ordered Ag₂Zn₀.₅Cd₀.₅AlTe₄ (#5) by DFT (PBEsol) → density of states within about 0.4 eV of the Fermi level 0.489 states/eV per atom, energy of mixing from Ag2ZnAlTe4 and Ag2CdAlTe4 in the I-4 structure 1.276 meV/atom